Calculated properties

rev-vdW-DF2 gives Re3S3Se2Te [Cm] a density of states within about 0.2 eV of the Fermi level of 0.382 states/eV per atom.

optB88-vdW gives Cu2Sb-type MnAlGe [P4/nmm] (+1% uniaxial strain along [100]) a net magnetic moment of 0.58 μB per atom. In experiments on unstrained MnAlGe (Cu2Sb type, P4/nmm), the saturation moment per atom is 0.567 μB.

M06-2X gives hexagonal WSi2 [P6222] (+1% uniaxial strain along [0001]) a computed smallest direct gap of 3.300 eV and a median energy of the optical transitions of 6.594 eV.

SevenNet-0 (machine-learned potential) predicts that Ga3Al2P4Sb [No. 160] has a bulk modulus of 68 GPa.

MACE-MPA-0 (machine-learned potential) gives Fe3GaZn2 [No. 123] (remark: without LO-TO splitting) a highest zone-center phonon frequency of 232 cm⁻¹.

r²SCAN+D3(BJ) predicts that C6H4BrNO [No. 4] (at a pressure of 3 GPa) (remark: without LO-TO splitting) has a highest zone-center phonon frequency of 3258 cm⁻¹.

r2SCAN predicts that Mg2PbZnSe4 [No. 6] has a mean electron effective mass of 0.44 electron masses.

r2SCAN predicts that Co7Pd [No. 187] (remark: doubtful: it includes the strain energy of another functional's geometry) has a formation energy of 0.03 eV per atom.